{"compound": "YGaMoO6", "space_group": "Pna2_1", "method": "r²SCAN+rVV10", "formation enthalpy [eV atom⁻¹]": -2.70}
{"compound": "TiMo6S8", "space_group": "R-3", "method": "r2SCAN", "mean atomic volume [Å³/atom]": 17.6}
{"compound": "Co2VO5", "space_group": "C2/c", "method": "r²SCAN+U", "largest altermagnetic splitting between spin-up and spin-down bands [eV]": 0.39, "average altermagnetic spin splitting [eV]": 0.104, "E(lowest non-altermagnetic order) − E(lowest altermagnetic order) [meV per magnetic atom]": 13.7}
{"compound": "GeTcO4", "space_group": "P2/c", "method": "r2SCAN", "formation enthalpy [eV atom⁻¹]": -1.70}
{"compound": "LaHfAsO6", "space_group": "P312", "method": "r²SCAN+rVV10", "mean atomic volume [Å³/atom]": 13.3}
{"compound": "LiSc5P4S2", "space_group": "R-3m", "system": "(0001) surface", "method": "r2SCAN", "WF [eV]": 2.85}
{"compound": "Zr3O", "space_group": "P6222", "system": "(10-13) surface", "method": "PBEsol", "WF [eV]": 3.63}
{"compound": "MnP-type palladium monosilicide", "space_group": "Pnma", "method": "r2SCAN", "net spin moment [μB per atom]": 0.00}
{"compound": "(113)-oriented Ni6CuGa surface", "space_group": "P4/mmm", "method": "r2SCAN", "WF [eV]": 4.77}
{"compound": "FeAl (iron monoaluminide)", "space_group": "P4/mmm", "lab value": "FeAl (Pm-3m): density 5.56 g/cm³", "method": "r2SCAN", "crystal density [g/cm^3]": 5.44, "energy relative to competing phases [meV per atom]": 45, "cohesive energy [eV atom⁻¹]": 4.33, "density of states at the Fermi level [per eV per atom]": 0.50}
{"compound": "ZrCoNi2P", "space_group": "Pmma", "method": "r²SCAN+rVV10", "theoretical band-gap energy [eV]": 0.00}
{"compound": "BaSr2Cu3O6", "space_group": "P6/mmm", "method": "r²SCAN+U", "remark": "the magnetic order is undecided", "largest local moment [μ_B]": 0.55, "saturation magnetisation μ_0M_s [T]": 0.00, "ferromagnetic stabilization energy relative to the lowest competing magnetic order [meV per magnetic atom]": -102}
{"compound": "Ti6IrCu", "space_group": "P4/mmm", "method": "r2SCAN", "formation enthalpy [eV atom⁻¹]": -0.25}
{"compound": "ScZr3N5", "space_group": "P-1", "method": "r2SCAN", "theoretical Eg^dir [eV]": 1.41}
{"compound": "W3O8", "space_group": "P2/c", "method": "r²SCAN+U", "net spin moment [μB per atom]": 0.00}
{"compound": "Zr5Co3C", "space_group": "P4/mmm", "method": "r2SCAN", "remark": "the magnetic order is undecided", "largest local moment [μ_B]": 1.56, "saturation magnetisation μ_0M_s [T]": 0.00, "modulus of the electron spin polarization P(EF) [%]": 0.00, "ferromagnetic stabilization energy relative to the lowest competing magnetic order [meV per magnetic atom]": -1}
{"compound": "Ti4VMoC3N3", "space_group": "P6_3mc", "method": "r2SCAN", "formation enthalpy [eV atom⁻¹]": -1.25}
{"compound": "VCrRu2", "space_group": "Fm-3m", "method": "r2SCAN", "modulus of elasticity in shear [GPa]": 105, "modulus of elasticity [GPa]": 275}
{"compound": "MgVSiO4", "space_group": "Imma", "method": "r2SCAN", "mean atomic volume [Å³/atom]": 9.7}
{"compound": "SrP2Se7", "space_group": "P2_1", "system": "without spin polarization", "method": "r2SCAN", "mean atomic volume [Å³/atom]": 29.4}
{"compound": "Cr3Mn2", "space_group": "I4/mmm", "method": "r²SCAN+rVV10", "formation enthalpy [eV atom⁻¹]": 0.02}
{"compound": "Ba3LaMo3O12", "space_group": "P-1", "method": "r²SCAN+U", "modulus of elasticity in shear [GPa]": 52, "modulus of elasticity [GPa]": 136}
{"compound": "Cs5KCd2O4(NO3)2", "space_group": "P-1", "method": "r2SCAN", "crystal density [g/cm^3]": 4.39, "energy relative to competing phases [meV per atom]": 36, "cohesive energy [eV atom⁻¹]": 3.35}
{"compound": "Bi2O3 (bismuth(III) oxide)", "space_group": "Pnma", "lab value": "Bi2O3 (P21/c): formation enthalpy -573.9 kJ/mol", "method": "r2SCAN", "formation enthalpy [eV atom⁻¹]": -1.17}
{"compound": "Ba3Ti3H2O6", "space_group": "Cmcm", "method": "r2SCAN", "crystal density [g/cm^3]": 5.33, "energy relative to competing phases [meV per atom]": 12, "cohesive energy [eV atom⁻¹]": 5.57, "density of states at the Fermi level [per eV per atom]": 0.26}
{"compound": "SiB12C2", "space_group": "Cm", "method": "the RPA on formation and cohesion (on r²SCAN's orbitals)", "energy of formation from the elements within the RPA [eV atom⁻¹]": -0.07, "cohesive energy in the random-phase approximation [eV atom⁻¹]": 5.79}
{"compound": "Ga3Al5O12", "space_group": "P-1", "method": "r²SCANh", "theoretical band-gap energy [eV]": 6.23}
{"compound": "Ti3W4B8", "space_group": "Imm2", "method": "r2SCAN", "net spin moment [μB per atom]": 0.00}
{"compound": "GaSe (gallium(II) selenide)", "space_group": "Pbca", "method": "G0W0 with the Wannier-Mott model (from r²SCAN)", "energy of the lowest-lying direct excitonic state at the G₀W₀+BSE level [eV]": 2.45}
{"compound": "LiBa2TcO6", "space_group": "Fm-3m", "method": "r2SCAN", "bulk modulus K [GPa]": 95}
{"compound": "NiPd5", "space_group": "C2/m", "system": "u: 4.5, double counting: fixed, bands: pbesol, kelvin: 600", "method": "PBEsol+DMFT at 600 K with U = 4.5 eV and a fixed double counting", "DMFT magnetic-ion character of the band-edge states (lesser of the two edge values, 0 if there is no gap or a broad band defines it) [%]": 0.00}
{"compound": "NbCu2", "space_group": "I4/mmm", "method": "r2SCAN", "net spin moment [μB per atom]": 0.00}